Crystal; Symmetry; Method; Remark; Formation energy [eV/atom]
CdZnPb2Sb4; I-4, No. 82; PET-OMAD-S (machine-learned potential); -; 0.11
TiRuAl2; Fm-3m, No. 225; DFT-PBEsol; -; -0.45
MgZnO2; Pmn21; DFT-r2SCAN; -; -2.22
Sc4ZrRh; P4/mmm, No. 123; r2SCAN+SOC; -; -0.32
TiSi3C4; R3m; PET-MAD-S 1.6 (machine-learned potential); -; -0.28
Ga4BAs5; R3m, No. 160; r2SCAN+rVV10; -; -0.25
ZrZn2Si; P4/mmm, No. 123; vdW-DF2; -; -0.21
Cd3ZnTe4; P3m1, No. 156; DFT (LDA); -; -0.36
Cs2SnGeF2Br4; Pm; vdW-DF2; -; -1.92
NbTiSi; P-62m, No. 189; DFT-r2SCAN; -; -0.73
Zr3TiF8; R3m, No. 160; r2SCAN+rVV10; doubtful: it includes the strain energy of another functional's geometry; -3.17
Rb2ScCl5; P4/mmm, No. 123; SCAN+rVV10; -; -2.42